First-principles data

Q: What does r2SCAN, from the Fermi surface give for Al<sub>5</sub>Cu<sub>5</sub>Pr<sub>2</sub> (Pmmm)?
A: The average plasma frequency is 3.79 eV.